{"formula": "NbMo4SSe9", "case": "sheet", "xc": "vdW-DF-C09", "remark": "doubtful", "work function [eV]": 5.6}
{"formula": "Hf2Ni4ZnIn", "sg": "P-3m1", "case": "(10-10) surface, 3.6 Å film", "xc": "DFT (PBEsol)", "work function [eV]": 3.9}